{"formula": "Me2S2 adsorbed on bare Cu(111)", "case": "molecular adsorption, coverage 1.14 nm⁻²", "xc": "rev-vdW-DF2", "remark": "at best metastable, as a reacted form is lower in r2SCAN+rVV10", "shortest bond from adsorbate S to surface Cu [Å]": 2.34}